compound & case & method & remark & defect formation energy at the boundary minus that of the same defect in bulk Al$_3$Sc [eV] \\
\hline
diffusion of the pair of substitutional S and a vacancy on Al sites along the coincidence interface of Al3Sc(111) with N-terminated wurtzite AlN(000-1) & matched at 4:13 surface cells, rotated by 13.9°, AlN strained by 3.2% and 3.2% & RPBE & the same calculation in r2SCAN missed its lab check; an idealized interface & -2.09 \\